DFT results

K2PdCl4 [P4/mmm] (+1.5% biaxial strain in the (001) plane, other dimensions held) was studied in r²SCAN, where its energy relative to the unstrained cell equals 0.984 meV/atom and its mean in-plane stress, positive in tension equals 0.533 GPa. Experimentally, unstrained LiCl (Fm-3m) has a band gap of 9.5 eV (approximate, exciton absorption not clearly separated, optical absorption). B1 LiCl (+0.8% uniaxial strain along [001]) was studied in HSE06@PBE, where its calculated band gap equals 7.8 eV. Within LDA, ordered Mg0.4Zn0.6O [Imm2] (+1% biaxial strain in the (001) plane, other dimensions held) is found to have a hole mass (harmonic mean over directions) of 1.226 m_e. Within GLLB-SC, ordered Cd0.5Zn0.5Te [Cm] is found to have a calculated band gap of 1.5 eV. Cs3AuTe [P6_3/mmc] (at 1 GPa) was studied in HSE06@PBE, where its calculated smallest direct gap equals 2.535 eV. SiSn [F-43m] was studied in GGA-PBEsol, where its volume equals 27 Å³ per atom. Within GGA-PBE, ZrSi2N4 [Pm] (-3.6% uniaxial strain along [010]) is found to have a lattice constant a of 7.901 Å, a lattice constant b of 2.976 Å, a lattice constant c of 7.900 Å, a density of 3.973 g/cm³, a mean distance to the nearest neighbour of 1.795 Å and a shortest distance from Zr to its first shell of neighbours of 1.945 Å. MgZnGe4O10 [Amm2] was studied in GGA-PBEsol (remark: doubtful: it includes the strain energy of another functional's geometry), where its formation energy equals -1.8 eV per atom. Within PET-OMat-S (machine-learned potential), SrSi2 [P-3m1] is found to have a shear modulus (Hill average) of 38.45 GPa, a Young's modulus (Hill average) of 93.08 GPa, an elastic constant C11 of 115.9 GPa, an elastic constant C12 of 41.42 GPa, an elastic constant C13 of 23.89 GPa and an elastic constant C33 of 83.02 GPa. Within GGA-PBE, Ge3N4 [I-43d] is found to have a volume of 12 Å³ per atom. Within GGA-PBE, ordered W0.5Mo0.5N [P3m1] (+2.4% biaxial strain in the (0001) plane) is found to have a density of states within about 0.4 eV of the Fermi level of 0.741 states/eV per atom, an energy relative to the unstrained cell of 13.76 meV/atom and a mean in-plane stress, positive in tension of 6.882 GPa. PdNi3 [C2/m] (+2.4% uniaxial strain along [001]) was studied in MEAM (force field), where its energy relative to the unstrained cell equals 2.665 meV/atom and its uniaxial stress, positive in tension equals 3.026 GPa. SrCaHfIrO6 [I-4] (+2.25% uniaxial strain along [100], other dimensions held) was studied in MACE-MPA-0 (machine-learned potential), where its energy relative to the unstrained cell equals 4.513 meV/atom and its uniaxial stress, positive in tension equals 4.948 GPa. PtCu [P4/mmm] was studied in GGA-PBEsol, where its density of states within about 0.2 eV of the Fermi level equals 0.897 states/eV per atom and its mean Fermi velocity equals 3.991 10⁵ m/s. Within GGA-PBEsol, B2 TaRu [Pm-3m] (remark: doubtful: the cell is unstable against strain in DFT) is found to have an elastic constant C11 of 138.8 GPa, an elastic constant C12 of 339.7 GPa and an elastic constant C44 of 90.12 GPa. Within r²SCAN, beta-CrPO4 (+3% biaxial strain in the (001) plane, other dimensions held) (remark: not the ground state) is found to have a mean distance to the nearest neighbour of 1.611 Å, a shortest distance from P to its first shell of neighbours of 1.509 Å and a longest distance from P to its first shell of neighbours of 1.595 Å.